DFT results

[r²SCAN-D4/SMD//B3LYP-D4 with no outer waters] reduction [WOF(OH)3]⁻ + H2O + H⁺ + e⁻ = [WF(OH)4(H2O)]⁻ in aqueous solution (remark: the same calculation in ωB97M-V/SMD missed its lab check; the method's mean absolute error on like measurements is 0.26 V): standard electrode potential vs SHE = -1.48 V
[LC-ωPBE-D3(BJ)/SMD//B3LYP-D4 with no outer waters and a literature proton hydration energy] one-electron reduction of aqueous [WO2F3(H2O)]⁻ to [WOF3(OH)2]²⁻ (remark: the same calculation in ωB97M-V/SMD missed its lab check; the method's mean absolute error on like measurements is 0.44 V): standard electrode potential vs SHE = -0.92 V